r2SCAN run on Bi4O3(BO3)2 (P21/c), at 300 K finished: κph = 0.97 W/m·K, isotopically pure lattice thermal conductivity = 0.98 W/m·K, lattice thermal conductivity κL for 100 nm grains = 0.91 W/m·K, lattice contribution to the thermal diffusivity = 0.43 mm²/s, volumetric specific heat at constant volume = 2.24 MJ/(m³ K), heat-capacity-weighted phonon–phonon linewidth in per cent of frequency = 6.5
r2SCAN + SOC run on KSc2F7 (Cmmm), electrons finished: S at carrier concentration 1e+18 cm⁻³ and T = 900 K = -800 μV/K, S at carrier concentration 1e+19 cm⁻³ and T = 900 K = -601 μV/K, S at carrier concentration 1e+20 cm⁻³ and T = 900 K = -404 μV/K, S at carrier concentration 1e+21 cm⁻³ and T = 900 K = -216 μV/K
r2SCAN run on MgIn2SnO6 (R3), at 600 K finished: cubic-to-harmonic force ratio in percent at classical thermal displacements = 22, percentage contribution of four-phonon processes to the scattering of heat-carrying phonons = 7, coherence contribution to lattice thermal conductivity in percent = 9
HSE06 + SOC run on proustite Ag3AsS3, mobile electrons finished: S at carrier concentration 1e+18 cm⁻³ and T = 300 K = -507 μV/K, S at carrier concentration 1e+19 cm⁻³ and T = 300 K = -313 μV/K, S at carrier concentration 1e+20 cm⁻³ and T = 300 K = -147 μV/K, S at carrier concentration 1e+21 cm⁻³ and T = 300 K = -48 μV/K
HSE06 + SOC run on Sr3Se2S (Immm), electrons finished: S at carrier concentration 1e+18 cm⁻³ and T = 300 K = -489 μV/K, S at carrier concentration 1e+19 cm⁻³ and T = 300 K = -294 μV/K, S at carrier concentration 1e+20 cm⁻³ and T = 300 K = -120 μV/K, S at carrier concentration 1e+21 cm⁻³ and T = 300 K = -29 μV/K
r2SCAN run on Ba(ClO4)2·3H2O (P63/m) finished: average on-site IFC (Ba) = 72 N/m, average on-site IFC (H) = 291 N/m, average on-site IFC (Cl) = 1324 N/m, average on-site IFC (O) = 414 N/m
r2SCAN run on Mn2Hf3S8 (C2/m) finished: single-axis rms displacement u_rms (Mn, 0 K) = 0.050 Å, single-axis rms displacement u_rms (Hf, 0 K) = 0.034 Å, single-axis rms displacement u_rms (S, 0 K) = 0.051 Å
r2SCAN run on LaAlTeO6 (P-31c), at 600 K finished: cubic-to-harmonic force ratio in percent at classical thermal displacements = 17, percentage contribution of four-phonon processes to the scattering of heat-carrying phonons = 7, coherence contribution to lattice thermal conductivity in percent = 13
r2SCAN run on YPdF6 (P-1) finished: cv at 298 K = 0.554 kJ/(kg K)
r2SCAN run on Zr2Ni2AlBi (I-42d) finished: highest thickness-shear piezoelectric coupling K² = 0.0 %, largest effective transverse piezoelectric coefficient of a clamped film = 0.07 C/m², energy-harvesting figure of merit FOM_max = 0.02 GPa
r2SCAN run on ordered Hf0.5Ti0.5O2 (P21212) finished: powder SHG coefficient = 2.48 pm/V, maximum SHG coefficient d for parallel pump and harmonic polarizations = 3.38 pm/V, nonlinear optical Miller delta δM = 0.027 pm/V
r2SCAN + SOC run on paraelectric LiNbO3, mobile electrons finished: S at carrier concentration 1e+18 cm⁻³ and T = 300 K = -628 μV/K, S at carrier concentration 1e+19 cm⁻³ and T = 300 K = -431 μV/K, S at carrier concentration 1e+20 cm⁻³ and T = 300 K = -241 μV/K, S at carrier concentration 1e+21 cm⁻³ and T = 300 K = -87 μV/K
r2SCAN + SOC run on Zn(N3)2 (C2), holes finished: S at carrier concentration 1e+18 cm⁻³ and T = 900 K = 796 μV/K, S at carrier concentration 1e+19 cm⁻³ and T = 900 K = 598 μV/K, S at carrier concentration 1e+20 cm⁻³ and T = 900 K = 401 μV/K, S at carrier concentration 1e+21 cm⁻³ and T = 900 K = 214 μV/K
r2SCAN run on SrLa2S2F4 (I4/mmm) finished: enthalpy of formation = -3.7 eV/atom
r2SCAN run on CuGaGeS4 (I-4) finished: C16 = 0.9 GPa
HSE06 + SOC run on Ag3O (P-31m), mobile electrons finished: S at carrier concentration 1e+18 cm⁻³ and T = 300 K = -116 μV/K, S at carrier concentration 1e+19 cm⁻³ and T = 300 K = -132 μV/K, S at carrier concentration 1e+20 cm⁻³ and T = 300 K = -86 μV/K, S at carrier concentration 1e+21 cm⁻³ and T = 300 K = -16 μV/K
HSE06 + SOC run on double perovskite Ca2TiSiO6, mobile electrons finished: S at carrier concentration 1e+18 cm⁻³ and T = 300 K = -648 μV/K, S at carrier concentration 1e+19 cm⁻³ and T = 300 K = -450 μV/K, S at carrier concentration 1e+20 cm⁻³ and T = 300 K = -258 μV/K, S at carrier concentration 1e+21 cm⁻³ and T = 300 K = -104 μV/K
r2SCAN run on ilmenite-type ZnSnO3 (R-3), at 600 K finished: κph = 3.4 W/m·K, isotopically pure lattice thermal conductivity = 3.4 W/m·K, lattice thermal conductivity κL for 100 nm grains = 2.7 W/m·K, lattice contribution to the thermal diffusivity = 1.0 mm²/s, volumetric specific heat at constant volume = 3.39 MJ/(m³ K), heat-capacity-weighted phonon–phonon linewidth in per cent of frequency = 5.1
r2SCAN run on LaP2 (Cc) finished: highest thickness-shear piezoelectric coupling K² = 0.3 %, largest effective transverse piezoelectric coefficient of a clamped film = 0.26 C/m², energy-harvesting figure of merit FOM_max = 0.33 GPa
r2SCAN run on Ti5Se4 (I4/m) finished: phonon free energy at 50 K = 36 meV/atom, phonon free energy at 100 K = 34 meV/atom, phonon free energy at 200 K = 18 meV/atom, phonon free energy at 298 K = -7 meV/atom, phonon free energy at 600 K = -128 meV/atom, phonon free energy at 1000 K = -346 meV/atom
r2SCAN run on CaGa2TeO6 (C2/c) (remark: has imaginary modes) finished: high-frequency dielectric constant = 3.86, index of refraction (n) = 1.96, Δn = 0.135, sub-gap reflectivity R = 0.106, αel = 15.7 Å³ per formula unit, highest polar LO phonon frequency = 797 1/cm
r2SCAN + SOC run on PbAl2S4 (Cccm), mobile electrons finished: peak thermoelectric power factor per relaxation time at room temperature = 6.4 ×10¹⁰ W/(m K² s), peak thermoelectric power factor per relaxation time at 600 K = 14 ×10¹⁰ W/(m K² s), peak thermoelectric power factor per relaxation time at 900 K = 20 ×10¹⁰ W/(m K² s)
r2SCAN+rVV10 run on AlBS3 (Cmc21), at 600 K finished: Λ_median of heat-carrying phonons = 33 nm, median group velocity of heat-carrying phonons = 4.2 km s⁻¹, median relaxation time of heat-carrying phonons = 6.8 ps
r2SCAN+U run on ScWO4 (Cmmm), at 600 K finished: cubic-to-harmonic force ratio in percent at classical thermal displacements = 21, percentage contribution of four-phonon processes to the scattering of heat-carrying phonons = 10, coherence contribution to lattice thermal conductivity in percent = 6
r2SCAN run on wolframite InTaO4 (P2/c) finished: hole Fröhlich polaron binding energy = 250 meV, electron Fröhlich polaron binding energy = 180 meV
r2SCAN+rVV10 run on Sr2ZnBiSb (Cmc21), at 300 K finished: upper cut-off frequency enclosing 50% of the integrated spectral thermal conductivity κ(ω) = 29 1/cm, upper cut-off frequency enclosing 90% of the integrated spectral thermal conductivity κ(ω) = 95 1/cm
r2SCAN+U run on AgFeO2 (C2/c), at 300 K finished: single-grain lattice thermal conductivity κl (a axis, 100 nm grain) = 5.5 W/m·K, grain-interior phonon thermal conductivity parallel to b at 100 nm grain size = 7.8 W/m·K, single-grain lattice thermal conductivity κl (c axis, 100 nm grain) = 8.5 W/m·K
HSE06 + SOC run on CaAgBi (P63mc) finished: undoped conductivity σ divided by scattering time τ at room temperature = 11 ×10¹⁸ per Ω m s, undoped conductivity σ divided by scattering time τ at 600 K = 13 ×10¹⁸ per Ω m s, undoped conductivity σ divided by scattering time τ at 900 K = 17 ×10¹⁸ per Ω m s
r2SCAN + SOC run on CaLa4Cu6S10 (P-1), holes finished: peak thermoelectric power factor per relaxation time at room temperature = 6.5 ×10¹⁰ W/(m K² s), peak thermoelectric power factor per relaxation time at 600 K = 15 ×10¹⁰ W/(m K² s), peak thermoelectric power factor per relaxation time at 900 K = 19 ×10¹⁰ W/(m K² s)
HSE06 + SOC run on Tl3SbS3 (R3m) finished: σaa/τ at zero doping and T = 900 K = 0.00048 ×10¹⁸ per Ω m s, undoped conductivity σ along lattice vector c divided by scattering time τ at 900 K = 0.00080 ×10¹⁸ per Ω m s
HSE06 + SOC run on Ca(PF6)F (P-1), electrons finished: S at carrier concentration 1e+18 cm⁻³ and T = 300 K = -434 μV/K, S at carrier concentration 1e+19 cm⁻³ and T = 300 K = -241 μV/K, S at carrier concentration 1e+20 cm⁻³ and T = 300 K = -85 μV/K
r2SCAN run on AgCuS (Pnma) finished: r.m.s. amplitude of vibration of sulfur parallel to the a axis at 298 K = 0.130 Å, b-axis RMS displacement of S at 298 K = 0.119 Å, square root of the c-axis mean-square displacement (MSD) of S at 298 K = 0.116 Å